## CNH(ads) → CN(ads) + H(ads) on tetragonal MoSi2(110) (Mo/Si termination)
optB88-vdW//rev-vdW-DF2 results
remark: not checked against measurements
energy change of the surface reaction, each species adsorbed on its own: 0.37 eV

## CH2NH2_ad → CHNH2_ad + H_ad on the (010) facet of ScSi terminated by both Sc and Si (axis lengths c < a < b)
optB88-vdW//rev-vdW-DF2 results
remark: not checked against measurements
energy change of the surface reaction, each species adsorbed on its own: 0.69 eV